{"formula": "baddeleyite (zirconium oxide)", "case": "Al_Zr, charge 0, spin 1/2, about C1 symmetry, nucleus: Zr with 7 O at 2.03 to 2.34 Å, 2.34 Å from the atom with the most spin", "xc": "r2SCAN on HSE06 geometries", "remark": "a lower, rearranged state exists; the isotropic part lacks core polarization; in a test radical the isotropic part was over 25% off the all-electron value", "⁹¹Zr dipolar hyperfine term T (A∥ = a_iso + 2T) [MHz]": 0.65}